Simulation summary

Formula  Symmetry  Theory  Result
monoclinic RbTlCuAuI₄  C2, monoclinic  HSE12s  calculated band gap Eg 3.81 eV
monoclinic ScAlB₂N₄  Pm, monoclinic  MS-PBEl  average electron effective mass 1.89 m_0
monoclinic TlLiZn₃O₄  Cm, monoclinic  MN15-L  average electron effective mass 0.57 m_0
Ag2In3  P-3m1  GGA-PBEsol  DOS within ~0.2 eV of EF 0.395 states/eV per atom